* lautite (CuAsS) (Pnma), +0.5% biaxial strain in the (010) plane: PBE DOS within ~0.4 eV of EF 0.101 states/eV per atom, strain energy Es 0.319 meV/atom, ⟨σ∥⟩ (tension positive) 0.609 GPa
* Zr₄Co₇Ge₆ (Im-3m, cubic): PBE+rVV10L DOS within ~0.4 eV of EF 0.545 states/eV per atom
* HfWN₂ (P3m1, trigonal): r²SCAN DOS within ~0.4 eV of EF 0.301 states/eV per atom
* Ta5V3N8 (Fmm2), +3.38% shear strain between [001] and [100]: LDA DOS within ~0.4 eV of EF 0.139 states/eV per atom
* NiCo2AgAl2 (P-4m2): LDA DOS within ~0.4 eV of EF 1.119 states/eV per atom, spin polarisation of the electronic states near the Fermi level -59.07 %, largest local spin magnetic moment μ_spin 1.803 Bohr magnetons
* RbOs₂O₆ beta-pyrochlore, +3% uniaxial strain along [001]: PBEsol DOS within ~0.4 eV of EF 0.625 states/eV per atom, strain energy Es 6.817 meV/atom, uniaxial stress σ (positive in tension) 5.253 GPa
* MnCoNi₂ (Pmmm, orthorhombic), +1.5% biaxial strain in the (010) plane: PBE DOS within ~0.4 eV of EF 1.204 states/eV per atom, largest local spin magnetic moment μ_spin 2.896 Bohr magnetons
* Nb₃CN₂ (Pmmn, orthorhombic): WC DOS within ~0.4 eV of EF 0.456 states/eV per atom
* TiMo2NiGe8 (Pm), -2% biaxial strain in the (010) plane: PBE DOS within ~0.4 eV of EF 0.357 states/eV per atom, strain energy Es 10.39 meV/atom, ⟨σ∥⟩ (tension positive) -5.082 GPa
* La₃BiAl₂O₉ (P4/mmm, tetragonal): RPBE (remark: doubtful) DOS within ~0.4 eV of EF 0.296 states/eV per atom
* WNbAl₁₀ (P312, trigonal), -1% uniaxial strain along [0001]: PBEsol (remark: doubtful) DOS within ~0.4 eV of EF 0.296 states/eV per atom
* AuSbBiBr (P3m1, trigonal), at 2 GPa: PBE DOS within ~0.4 eV of EF 0.492 states/eV per atom